Computed values

Hf4RhPd(100) surface [Cmmm], 9.2-Å-thick slab | HISS | average DOS within approximately ±0.2 eV of the Fermi level: 0.485 states/eV per atom
Pb4SnS5 [C2/m] | DFT-HSE06 | closest atom–atom distance: 2.929 angstrom
RuRh2Co(110) surface [P4/mmm], 3.7-Å-thick slab | DFT-PBEsol | WF: 5.06 eV
Ca2Pd3Sb2(100) surface [C2/m], 9.9-Å-thick slab | DFT-HSE06 | average DOS within approximately ±0.2 eV of the Fermi level: 0.405 states/eV per atom
Pb4SnSSe4 [R3m], phosphorus on the sulfur site, 1 out of 4 | DFT-HSE06 | theoretical largest gap near E_F: 0.311 eV | theoretical electronic gap between occupied and empty levels: 0.000 eV
Ca2TiPt3Si4 [C222], palladium on the platinum site (4-fold site), 1 out of 9 | DFT-HSE06 | energy of substitution: 0.68 eV
MgZn2S3 [I-4m2], arsenic on the sulfur site (next to 4 Zn), As doping level: 6.67% | DFT-PBEsol | net magnetic moment of the simulation cell (spin only): 0.970 Bohr magnetons | largest atomic spin magnetic moment: 0.267 Bohr magnetons
Y2Pd6Si [R-3m] | DFT-r2SCAN | density: 8.899 g/cc | average nearest-neighbor distance: 2.495 angstrom | lattice constant a: 5.690 angstrom | lattice parameter c: 16.86 angstrom | mean nearest-neighbour distance of Pd: 2.374 angstrom
AgNiO2(001) surface [C2/c], 5.0-Å-thick slab | DFT-r2SCAN | conduction band minimum below the vacuum level: 5.14 eV
La5NiTe2(010) surface [Pbam], 12.5-Å-thick slab | DFT (LDA) | WF: 3.05 eV
Ag3Cu2InSn2 [Pm], Au substituting for Ag (next to 2 Ag, 4 Cu, 2 In and 3 Sn), 1 in 12 | DFT-HSE06 | energy of substitution: -0.27 eV
FeCo2Ga [Fm-3m], Cr substituting for Fe, 1 in 8 | DFT-r2SCAN | average DOS within approximately ±0.4 eV of the Fermi level: 0.511 states/eV per atom | spin polarization near the Fermi level: -10.81 % | net magnetic moment of the simulation cell (spin only): 39.44 Bohr magnetons | largest atomic spin magnetic moment: 2.967 Bohr magnetons